DFT results

| formula | symmetry | theory | result |
|---|---|---|---|
| intermetallic FeNiGaAl | Pmmm, #47 | r²SCAN | mean Bader basin volume (Fe) 14.7 Å³; mean Bader basin volume (Ni) 14.7 Å³; mean Bader basin volume (Ga) 12.6 Å³; mean Bader basin volume (Al) 6.3 Å³ |
| Y4Ga2N | I4/mmm | r²SCAN | mean Bader basin volume (Y) 17.4 Å³; mean Bader basin volume (Ga) 39.2 Å³; mean Bader basin volume (N) 15.3 Å³ |
| yttrium scandium zirconium antimonide Y$_{2}$ScZrSb$_{4}$ | P2/m, #10 | r2SCAN+rVV10 | mean Bader basin volume (Y) 16.6 Å³; mean Bader basin volume (Sc) 12.3 Å³; mean Bader basin volume (Zr) 16.4 Å³; mean Bader basin volume (Sb) 38.5 Å³ |
| hexagonal TbCo₃Ga₂ | P6/mmm, hexagonal | r²SCAN | mean Bader basin volume (Tb) 16.4 Å³; mean Bader basin volume (Co) 14.0 Å³; mean Bader basin volume (Ga) 15.2 Å³ |